DFT results

Task: estimate the hybrid DFT (HSE06) result for K2Na2SeS (No. 99).
Answer: calculated band gap 3.26 eV

Q: What does DFT (r2SCAN) give for PtCu2Au5 (No. 55)?
A: The absorption of a small sphere in water (400 to 700 nm) is 22 μm²/μm³ and the absorption of a small sphere in water (700 to 1350 nm) is 4.0 μm²/μm³.

Task: estimate the DFT (r2SCAN) result for TiRhIn (No. 189).
Answer: plasma frequency 1.84 eV, rms Fermi velocity 2.51 ×10⁵ m/s, resistivity times mean free path 39.6 ×10⁻¹⁶ Ω m², lowest plasma frequency 1.68 eV, highest plasma frequency 2.13 eV and resistivity times mean free path along best axis 31.4 ×10⁻¹⁶ Ω m²

Q: What does r2SCAN+U give for YbMnF7 (No. 4)?
A: The electron density of states mass is 17 m_e, the effective density of conduction states at 300 K is 1.8e+21 per cm³, the distance to the next conduction band of its spin is 0.00 eV, the distance to the conduction bottom of the other spin is 2.07 eV, the hole density of states mass is 26 m_e and the effective density of valence states at 300 K is 3.3e+21 per cm³.

Task: estimate the DFT (r2SCAN) result for Li3ScAs2 (No. 164).
Answer: nearest neighbours (Li–As) 2.48 Å, nearest neighbours (Li–Li) 2.59 Å and nearest neighbours (Sc–As) 2.84 Å

Task: estimate the DFT (r2SCAN) result for SrMgGa3 (No. 119).
Answer: elastic constant (C11) 95.7 GPa, elastic constant (C12) 33.7 GPa, elastic constant (C13) 24.6 GPa, elastic constant (C33) 110 GPa, elastic constant (C44) 48.1 GPa and elastic constant (C66) 39.5 GPa

Q: What does r2SCAN+U give for Zn2MnWO6 (No. 14)?
A: The hole mass (along b) is 1.9 m_e, the hole mass (at 17° from the normal to the bc plane) is 16 m_e and the hole mass (at 17° from c) is 23 m_e.

Q: What does DFT (r2SCAN) give for CuPd3F9 (No. 9)?
A: The hole mass (along b) is 17 m_e and the hole mass (at 8° from a) is 24 m_e.

Q: What does r2SCAN+rVV10 give for La3ScSe6 (No. 58)?
A: The mean Bader charge (La) is 1.84 e, the mean Bader charge (Sc) is 1.81 e and the mean Bader charge (Se) is -1.22 e.

Q: What does DFT (r2SCAN) give for silica (SiO2) (No. 217)?
A: The shear modulus is 24.1 GPa, the Young's modulus is 51.3 GPa, the Poisson ratio is 0.06, the density is 1.77 g/cm³, the hydrostatic bulk modulus is 19.6 GPa and the universal anisotropy index is 0.25.
In experiments on SiO2 (amorphous), the Young's modulus is 70 GPa (293 K) and the Poisson's ratio is 0.17 (glass). In experiments on SiO2 (amorphous, fused silica), the shear modulus is 31.2 GPa (listed as c44 of the isotropic solid) and the density is 2.21 g/cm³ (298 K). In experiments on SiO2 (phase not stated), the bulk modulus is 38 GPa (silica).

Task: estimate the hybrid DFT (HSE06) result for YCrTiO6 (Cc).
Answer: sizes of the largest moments within atomic spheres (Cr) 0.92 μB

Task: estimate the DFT (r2SCAN) result for GaAm2SbO7 (Imma).
Answer: mean Bader charge (Ga) 2.01 e, mean Bader charge (Am) 2.09 e, mean Bader charge (Sb) 3.05 e and mean Bader charge (O) -1.32 e

Q: What does DFT (r2SCAN) give for Zr2Fe3Ru (No. 194)?
A: The shear modulus is 70.3 GPa, the Young's modulus is 183 GPa, the Poisson ratio is 0.30, the density is 8.12 g/cm³, the hydrostatic bulk modulus is 154 GPa and the universal anisotropy index is 0.09.

Task: estimate the r2SCAN+rVV10 result for Cs3Pb2NpSe6 (C2/m).
Answer: mean Bader charge (Cs) 0.77 e, mean Bader charge (Pb) 0.97 e, mean Bader charge (Np) 1.90 e and mean Bader charge (Se) -1.03 e

Task: estimate the r2SCAN+rVV10 shifted to the HSE06 gap result for KCaYBr6 (No. 163).
Answer: onset of direct absorption at 1 per μm 5.73 eV, calculated onset above band gap 0.07 eV, onset of direct absorption at 10 per μm 5.82 eV, direct absorption at 589 nm 0.00 per μm and efficiency of an ideal solar cell 0.5 μm thick by direct absorption 0.0 %

Task: estimate the DFT (r2SCAN) result for PdPtBi (No. 12).
Answer: absorption of a small sphere in water (400 to 700 nm) 18 μm²/μm³ and absorption of a small sphere in water (700 to 1350 nm) 4.2 μm²/μm³

Q: What does r2SCAN+rVV10 give for Sr2ZnSbAs (P21/m)?
A: The gap slope with pressure is -54.8 meV/GPa, the calculated gap slope with log volume is 1.88 eV, the calculated least direct gap slope with log volume is 2.49 eV and the hydrostatic bulk modulus is 34.3 GPa.

Task: estimate the DFT (r2SCAN) result for Y2Pt3Cu (No. 194).
Answer: states at the Fermi level per eV per atom of its element (Y 4d) 0.46, states at the Fermi level per eV per atom of its element (Pt 5d) 0.15 and states at the Fermi level per eV per atom of its element (Cu 3d) 0.12

Task: estimate the DFT (r2SCAN) result for SrBi3CuS6 (No. 26).
Answer: calculated band gap 0.85 eV

Q: What does r2SCAN+rVV10 give for Rb2Cd2PdCl8 (No. 12)?
A: The volume is 25.7 Å³ per atom.

Q: What does r2SCAN+rVV10 give for C13H8ClCuN5O (No. 11)?
A: The elastic constant (C46) is -7.2 GPa.

Q: What does r2SCAN shifted to the HSE06 gap give for potassium lanthanum tetraphosphate (KLaP4O12) (No. 4)?
A: The refractive index at long wavelengths is 1.58, the electronic permittivity is 2.50, the refractive index at 589 nm is 1.59, the birefringence at long wavelengths is 0.009, the birefringence at 589 nm is 0.010 and the Abbe number is 80.

Q: What does DFT (r2SCAN) give for ZnPtF6 (P-31c)?
A: The calculated least direct gap slope with log volume is -2.32 eV and the hydrostatic bulk modulus is 51.0 GPa.

Q: What does r2SCAN+rVV10 give for plutonium tetraiodide (PuI4) (No. 2)?
A: The formation energy is -1.06 eV per atom.

Task: estimate the DFT (r2SCAN) result for Y2Ir3Ga (No. 194).
Answer: nearest neighbours (Ir–Ga) 2.59 Å and nearest neighbours (Y–Ir) 2.97 Å

Q: What does DFT (r2SCAN) give for AgZnSn (No. 12)?
A: The mean Bader charge (Ag) is -0.23 e, the mean Bader charge (Zn) is 0.14 e and the mean Bader charge (Sn) is 0.09 e.

Q: What does r2SCAN+rVV10 give for CuHP2O6 (No. 15)?
A: The hole mass (at 3° from the normal to the ab plane) is 6.2 m_e, the hole mass (along b) is 9.5 m_e and the hole mass (at 3° from a) is 11 m_e.

Q: What does DFT (r2SCAN) give for SrTiGeO5 (No. 15)?
A: The mean electron effective mass is 1.40 electron masses.

Task: estimate the DFT (r2SCAN) result for CaSc5Au6 (No. 71).
Answer: plasma frequency 4.39 eV, rms Fermi velocity 4.90 ×10⁵ m/s, resistivity times mean free path 13.3 ×10⁻¹⁶ Ω m², lowest plasma frequency 3.88 eV, highest plasma frequency 4.77 eV and resistivity times mean free path along best axis 10.8 ×10⁻¹⁶ Ω m²

Task: estimate the r2SCAN+rVV10 result for Ca5O4(OH)2 (No. 164).
Answer: mean Bader basin volume (Ca) 11.6 Å³, mean Bader basin volume (O) 16.6 Å³ and mean Bader basin volume (H) 2.7 Å³

Q: What does DFT (r2SCAN) give for TlAgSe (No. 62)?
A: The mean electron effective mass is 0.28 electron masses.

Q: What does DFT (r2SCAN) give for TiNb2Pd (P4mm)?
A: The interband ε2 (3 eV) is 15 and the interband ε2 (5 eV) is 12.